Computed values

| compound | space group | system | theory | VBM depth below vacuum [eV] |
|---|---|---|---|---|
| (011̄2) Ti₂Ru₃As₂ surface | R3m, no. 160 | terminated by a half layer of Ru over As, from the bulk band edges | r²SCAN | 4.56 |
| (010) Ag₂CdZn₃Ga₂S₈ surface | P1, no. 1 | terminated by Zn₂S over S, from the bulk band edges | HSE06 | 6.74 |